With r²SCAN+rVV10, we obtain for tetragonal (P42/nmc) Hf0.75Zr0.25O2 with Ge on 3.12% of the cation sites (stress-free, one quasi-random Hf23Zr8GeO64 cell) an average Z*_Born(Ge) of 3.85 e, an average Z*_Born(Hf) of 5.29 e, an average Z*_Born(Zr) of 5.37 e and an average Z*_Born(O) of -2.63 e.